First-principles data

Al2 Ni1 Ru1 in P4/mmm, -3% biaxial strain in the (001) plane | GGA-PBEsol | DOS within ~0.4 eV of EF 0.400 states/eV per atom